alpha-As2Te3, Ba_As, 4i lattice site, nearest-neighbour shell of 3 Te atoms, mean separation 2.67 Å | r²SCAN+rVV10 | shortest Ba–Te bond length, q = +1: 3.30 angstrom | displacement of Ba from the lattice site in charge state +1: 0.58 angstrom | shortest Ba–As bond length, q = -1: 3.28 angstrom | displacement of Ba from the lattice site in charge state -1: 0.88 angstrom